Formula & Symmetry & Method & ΔE_mix vs. I4̄ BeZnSn₂As₄ and I4̄ BeZnPb₂As₄ [meV atom⁻¹] \\
\hline
BeZnSnPbAs4 & I-4 & BEEF-vdW & -2.502 \\